DFT results

r²SCAN predicts that Ga1 H1 K1 P1 (P3m1) has a compression modulus of 40 GPa.